Calculated properties

Y2In2Se5S (Cm) | PET-OMAD-S+D3(BJ) (machine-learned potential) | formation energy -1.16 eV per atom
TiAgZnSn (P4mm) | GAM | formation energy -0.08 eV per atom
GaAlPSb (P-4m2) | DFT-r2SCAN | formation energy -0.36 eV per atom
MnRe3Ga4Si4 (I4mm) | PET-OMat-S (machine-learned potential) | formation energy -0.27 eV per atom
Ti2Ga3B (Imm2) | RPA@r2SCAN | formation energy -0.19 eV per atom
In2PbBr2I2 (C2/m) | DFT (LDA) (remark: doubtful: it includes the strain energy of another functional's geometry) | formation energy -0.80 eV per atom
CuScAl4O8 (R3m) | SevenNet-0 (machine-learned potential) | formation energy -2.74 eV per atom
CaSc2Ru (P4/mmm) | optB88-vdW | formation energy -0.31 eV per atom
BeAg2GeO4 (I-4) | DFT-PBEsol | formation energy -1.33 eV per atom
Zn6HgSe3Te4 (R3m) | DFT-r2SCAN | formation energy -0.57 eV per atom
Ba3CaSe4 (P4/mmm) | RPA@r2SCAN | formation energy -2.30 eV per atom
CaCo3B (Pm-3m) | DFT-PBEsol | formation energy 0.02 eV per atom